Simulation summary

HfNbP2Si2 (P4mm); r2SCAN; V_zz at the Hf nucleus 0.58 ×10²¹ V/m²; asymmetry parameter η of the Hf EFG tensor 0.00; magnitude of the Hf quadrupole coupling constant 47.6 MHz; max. NQR freq. (Hf) 10.2 MHz; V_zz at the Nb nucleus -4.00 ×10²¹ V/m²; asymmetry parameter η of the Nb EFG tensor 0.00
Ba2SnTe2F2 (P-4m2); r2SCAN+rVV10; V_zz at the Te nucleus -19.4 ×10²¹ V/m²; asymmetry parameter η of the Te EFG tensor 0.16
Ag2O4Sr (I4_1/a); r2SCAN; V_zz at the Ag nucleus 3.26 ×10²¹ V/m²; asymmetry parameter η of the Ag EFG tensor 0.50; V_zz at the Sr nucleus 0.28 ×10²¹ V/m²; asymmetry parameter η of the Sr EFG tensor 0.00; magnitude of the Sr quadrupole coupling constant 2.06 MHz; max. NQR freq. (Sr) 0.343 MHz
Bi2FeGaO6 (Cm); r2SCAN+U; V_zz at the Ga nucleus -3.74 ×10²¹ V/m²; asymmetry parameter η of the Ga EFG tensor 0.92; magnitude of the Ga quadrupole coupling constant 15.5 MHz; max. NQR freq. (Ga) 8.76 MHz
Mg6Sc2Y (P6/mmm); r2SCAN; V_zz at the Mg nucleus 1.31 ×10²¹ V/m²; asymmetry parameter η of the Mg EFG tensor 0.01; magnitude of the Mg quadrupole coupling constant 6.32 MHz; max. NQR freq. (Mg) 1.90 MHz
Ca2Ni3ZnSi4 (P-4m2); r2SCAN; V_zz at the Ca nucleus 1.41 ×10²¹ V/m²; asymmetry parameter η of the Ca EFG tensor 0.40; magnitude of the Ca quadrupole coupling constant 1.39 MHz; max. NQR freq. (Ca) 0.293 MHz; V_zz at the Zn nucleus -0.62 ×10²¹ V/m²; asymmetry parameter η of the Zn EFG tensor 0.00
Bi2NiY5 (Pnma); r2SCAN+rVV10; V_zz at the Ni nucleus -3.19 ×10²¹ V/m²; asymmetry parameter η of the Ni EFG tensor 0.18; magnitude of the Ni quadrupole coupling constant 12.5 MHz; max. NQR freq. (Ni) 6.29 MHz; V_zz at the Bi nucleus -14.0 ×10²¹ V/m²; asymmetry parameter η of the Bi EFG tensor 0.74
BiCl6CuTl (C2); r2SCAN+U+rVV10; V_zz at the Tl nucleus -1.61 ×10²¹ V/m²; asymmetry parameter η of the Tl EFG tensor 0.89; V_zz at the Bi nucleus 12.8 ×10²¹ V/m²; asymmetry parameter η of the Bi EFG tensor 0.53; magnitude of the Bi quadrupole coupling constant 130 MHz; max. NQR freq. (Bi) 21.2 MHz